First-principles data

Ti3Co2Ga3 [P-62m]
functional: PBEsol+DMFT
computed E_gap: 0.00 eV